Simulation summary

compound; system; theory; remark; oxygen-17 quadrupolar coupling C_Q [MHz]
InGaZnO4 (amorphous, low density, 5.24 g/cm³); "O atom (bonded to 1 In, 1 Ga and 1 Zn; 4.00 Å from the defect) at interstitial H (charge -1; as a hydroxyl; nearest metals Zn at 2.5 Å, In at 2.7 Å, Zn at 2.7 Å, Ga at 3.0 Å and Zn at 3.2 Å)"; HSE06 on r2SCAN geometries; "such values missed their lab check; a learned potential made the glass; metals trap two of the electrons, and in HSE06 such forms are almost never as stable as charge +1; includes a lasting rearrangement of the glass"; 4.67